First-principles data

According to r2SCAN, HfTaZr₂Fe₈ [P3m1] (remark: doubtful: it includes the strain energy of another functional's geometry) has an E_mix (ref. HfZrFe₄ and TaZrFe₄, both P6̄m2) of 0.665 meV/atom.